First-principles data

| crystal | symmetry | theory | Fermi-level density of states [per eV per atom] |
|---|---|---|---|
| La2Ni3AuAs4 | P-4m2 | r²SCAN | 0.40 |